DFT results

According to N12, Ba4Co4SiGe3 [I4mm] has an average DOS within approximately ±0.4 eV of the Fermi level of 0.792 states/eV per atom.
At the PBEsol level, Pb3Sn2HgSe6 [C2/m, No. 12] shows an average DOS within approximately ±0.4 eV of the Fermi level of 0.187 states/eV per atom, a polycrystalline shear modulus in the Voigt-Reuss-Hill approximation of 20.11 GPa, a Hill-averaged Young's modulus of 53.88 GPa, a Poisson's ratio (Voigt–Reuss–Hill average) of 0.339, a polycrystalline longitudinal sound velocity of 3.227 km s⁻¹ and a shear sound speed (polycrystalline) of 1.591 km s⁻¹.